Crystal, Case, Theory, Remark, Result
CH3O adsorbate layer on the Si termination of C49-TiSi2(021) (axis convention a < c < b), lateral cell area: 1.36 nm², rev-vdW-DF2, "not checked against measurements; the surface itself rearranges; at best metastable in rev-vdW-DF2; may be far too high, as forms that rebuild the surface were set aside", "mean formation energy per adsorbate at 11.1 per nm², referenced to CH4(g), H2O(g) and H2(g) 0.31 eV; mean formation energy per adsorbate at 13.3 per nm², referenced to CH4(g), H2O(g) and H2(g) 0.79 eV"
adlayer of acac on Sc/Si-terminated ScSi(010) (axes c < a < b), "1.6 nm² cell, acac: acetylacetonate", rev-vdW-DF2, not checked against measurements; lies above a mixture of thinner and denser layers in rev-vdW-DF2, "mean formation energy per adsorbate at 1.3 per nm², referenced to CH4(g), H2O(g) and H2(g) 2.19 eV; mean formation energy per adsorbate at 1.9 per nm², referenced to CH4(g), H2O(g) and H2(g) 2.13 eV"
adlayer of SiCl on the Si-terminated (111) surface of NiSi2, lateral cell area: 1.15 nm², optB88-vdW//rev-vdW-DF2, not checked against measurements; the surface itself rearranges; at best metastable in rev-vdW-DF2, "mean formation energy per adsorbate at 11.3 per nm², referenced to SiH4(g), HCl(g) and H2(g) -0.62 eV"
an adlayer of atomic Br on Si-terminated Mo3Si(110), 1.35 nm² cell, rev-vdW-DF2, not checked against measurements, "mean formation energy per adsorbate at 0.7 per nm², against Br2(g) -1.70 eV; mean formation energy per adsorbate at 3.0 per nm², against Br2(g) -1.72 eV; mean formation energy per adsorbate at 4.4 per nm², against Br2(g) -1.73 eV; mean formation energy per adsorbate at 5.9 per nm², against Br2(g) -1.75 eV; mean formation energy per adsorbate at 7.4 per nm², against Br2(g) -1.64 eV; mean formation energy per adsorbate at 8.9 per nm², against Br2(g) -1.48 eV"
layer of atomically adsorbed hydrogen on the (110) face of tetragonal MoSi2 terminated by molybdenum and silicon, lateral cell area: 1.25 nm², optB88-vdW//rev-vdW-DF2, not checked against measurements, "mean formation energy per adsorbate at 0.8 per nm², against H2(g) -0.22 eV; mean formation energy per adsorbate at 2.4 per nm², against H2(g) -0.21 eV; mean formation energy per adsorbate at 5.6 per nm², against H2(g) -0.23 eV; mean formation energy per adsorbate at 8.0 per nm², against H2(g) -0.24 eV; mean formation energy per adsorbate at 11.2 per nm², against H2(g) -0.22 eV; mean formation energy per adsorbate at 13.6 per nm², against H2(g) -0.19 eV"
adlayer of atomic Mo on Mo/N-terminated β-Mo2N(001), lateral cell area: 1.08 nm², rev-vdW-DF2, not checked against measurements; the surface itself rearranges; lies above a mixture of thinner and denser layers in rev-vdW-DF2, "average formation energy per adsorbate at a coverage of 7.4 nm⁻², relative to bulk Mo 1.01 eV"
adlayer of acac on Al-terminated RuAl(100), "1.07 nm² cell, acac: acetylacetonate", rev-vdW-DF2, not checked against measurements; at best metastable in rev-vdW-DF2, "mean formation energy per adsorbate at 4.7 per nm², referenced to CH4(g), H2O(g) and H2(g) 3.80 eV"
"C2H5(ads) on CoAl(110), mixed Al–Co termination", lateral cell area: 0.91 nm², rev-vdW-DF2, not checked against measurements, "adlayer formation energy per adsorbate at 7.7/nm², with gaseous CH4 and H2 as reference states 1.50 eV; adlayer formation energy per adsorbate at 8.8/nm², with gaseous CH4 and H2 as reference states 1.74 eV"
adlayer of atomic I on Ni-terminated δ-Ni2Si(100) (axes b < a < c), lateral cell area: 1.05 nm², r2SCAN+rVV10//rev-vdW-DF2, not checked against measurements, "mean formation energy per adsorbate at 1.0 per nm², against I2(g) -2.19 eV; mean formation energy per adsorbate at 1.9 per nm², against I2(g) -2.18 eV; mean formation energy per adsorbate at 2.9 per nm², against I2(g) -2.01 eV; mean formation energy per adsorbate at 3.8 per nm², against I2(g) -1.90 eV; mean formation energy per adsorbate at 4.8 per nm², against I2(g) -1.83 eV; mean formation energy per adsorbate at 5.7 per nm², against I2(g) -1.72 eV"
atomic F adlayer on Co/Si-terminated CoSi2(110), lateral cell area: 1.21 nm², r2SCAN+rVV10//rev-vdW-DF2, "not checked against measurements; the surface itself rearranges; may be far too high, as forms that rebuild the surface were set aside", "mean formation energy per adsorbate at 14.8 per nm², against F2(g) -3.95 eV; mean formation energy per adsorbate at 16.5 per nm², against F2(g) -3.83 eV; mean formation energy per adsorbate at 17.3 per nm², against F2(g) -3.71 eV"
adlayer of CoCp on Co(0001), lateral cell area: 1.33 nm², RPBE//rev-vdW-DF2, not checked against measurements; at best metastable in rev-vdW-DF2, "average formation energy per adsorbate at a coverage of 3.8 nm⁻², relative to bulk Co and gas-phase CH4 and H2 7.26 eV"
an adlayer of NH2 on W(110), 1.14 nm² cell, RPBE//rev-vdW-DF2, -, "adlayer formation energy per adsorbate at 0.9/nm², with gaseous NH3 and H2 as reference states -0.85 eV; adlayer formation energy per adsorbate at 3.5/nm², with gaseous NH3 and H2 as reference states -0.81 eV; adlayer formation energy per adsorbate at 5.3/nm², with gaseous NH3 and H2 as reference states -0.79 eV; adlayer formation energy per adsorbate at 7.0/nm², with gaseous NH3 and H2 as reference states -0.77 eV; adlayer formation energy per adsorbate at 7.9/nm², with gaseous NH3 and H2 as reference states -0.65 eV; adlayer formation energy per adsorbate at 8.8/nm², with gaseous NH3 and H2 as reference states -0.53 eV"
Rh(211) with an adlayer of B atoms, lateral cell area: 1.07 nm², RPBE//rev-vdW-DF2, the surface itself rearranges, "adlayer formation energy per adsorbate at 23.4/nm², with gaseous BH3 and H2 as reference states -1.26 eV"
CN on CsCl-type RuSi(110) with mixed Ru/Si termination, lateral cell area: 0.97 nm², RPBE//rev-vdW-DF2, not checked against measurements; lies above a mixture of thinner and denser layers in rev-vdW-DF2, "mean formation energy per adsorbate at 5.1 per nm², referenced to CH4(g), NH3(g) and H2(g) 3.30 eV"
cyclopentadienyl (Cp) adlayer on Al/Ni-terminated NiAl(110), lateral cell area: 0.94 nm², r2SCAN+rVV10//rev-vdW-DF2, not checked against measurements, "adlayer formation energy per adsorbate at 1.1/nm², with gaseous CH4 and H2 as reference states 5.90 eV; adlayer formation energy per adsorbate at 2.1/nm², with gaseous CH4 and H2 as reference states 5.98 eV; adlayer formation energy per adsorbate at 3.2/nm², with gaseous CH4 and H2 as reference states 6.28 eV; adlayer formation energy per adsorbate at 4.3/nm², with gaseous CH4 and H2 as reference states 6.39 eV; adlayer formation energy per adsorbate at 5.3/nm², with gaseous CH4 and H2 as reference states 7.07 eV"
an adlayer of CHC on Ni/Si-terminated NiSi(010) (axes b < a < c), 1.16 nm² cell, r2SCAN+rVV10//rev-vdW-DF2, not checked against measurements; the surface itself rearranges; at best metastable in rev-vdW-DF2, "adlayer formation energy per adsorbate at 11.3/nm², with gaseous CH4 and H2 as reference states 3.95 eV"